Calculated properties

At the HSE06 on r2SCAN geometries level, 1/2[1-10](111) slip in aluminium antimonide (space group F-43m) (glide-set plane) (remark: not checked against measurements) shows an unstable stacking energy, atoms relaxed only perpendicular to the fault plane of 3100 mJ/m².
At the r²SCAN level, glide by [100] on the (010) slip plane of nickel monosilicide (space group Pnma) (glide-plane interlayer distance 1.67 Å, b the shortest and c the longest cell axis) (remark: not checked against measurements) shows an unstable stacking energy, atoms relaxed only perpendicular to the fault plane of 1830 mJ/m², a fractional slip displacement at the energy maximum, relaxed only along the plane normal of 0.73 and a theoretical shear strength from the maximum slope of the γ-surface slip path, with relaxation only perpendicular to the slip plane of 21.68 GPa.
At the LDA on r2SCAN geometries level, 1/2[11-1](112) slip in molybdenum (space group Im-3m) (remark: not checked against measurements) shows an unstable stacking energy, atoms relaxed only perpendicular to the fault plane of 1526 mJ/m².
According to r²SCAN, 1/2[1-10](111) slip in boron monoarsenide (space group F-43m) (shuffle set, n = 10×10²⁰ cm⁻³) (remark: not checked against measurements) has an unstable stacking energy, atoms relaxed only perpendicular to the fault plane of 2605 mJ/m², a fractional slip displacement at the energy maximum, relaxed only along the plane normal of 0.5 and a theoretical shear strength from the maximum slope of the γ-surface slip path, with relaxation only perpendicular to the slip plane of 25.10 GPa.
At the HSE06 on r2SCAN geometries level, 1/2[1-10](111) slip in gallium monophosphide (space group F-43m) (shuffle set, n = 10×10²⁰ cm⁻³) (remark: not checked against measurements) shows an unstable stacking energy, atoms relaxed only perpendicular to the fault plane of 1190 mJ/m².
At the r²SCAN level, 1/2[1-10](111) slip in boron nitride (space group F-43m) (glide-set plane) (remark: not checked against measurements; the true top may lie between two points) shows an unstable SFE with both in-plane and out-of-plane relaxation of 3566 mJ/m² and a fractional slip displacement at the energy maximum, with lateral as well as normal relaxation of 0.75.
According to HSE06 on r2SCAN geometries, slip by 1/2[1-10] on (111) in C (space group Fd-3m) (in the shuffle set, with 10×10²⁰ free holes per cm³) (remark: not checked against measurements) has an unstable stacking energy, atoms relaxed only perpendicular to the fault plane of 9766 mJ/m².
According to r²SCAN, slip by 1/3[1-100] on (0001) in SiC (space group P63mc) (6H polytype, in the glide set, with 2×10²⁰ free electrons per cm³) (remark: not checked against measurements) has an unstable stacking energy, atoms relaxed only perpendicular to the fault plane of 3082 mJ/m², a fractional slip displacement at the energy maximum, relaxed only along the plane normal of 0.5, a theoretical shear strength from the maximum slope of the γ-surface slip path, with relaxation only perpendicular to the slip plane of 55.12 GPa and a γ-surface energy at the full slip vector, atoms relaxed only perpendicular to the slip plane of -9.4 mJ/m².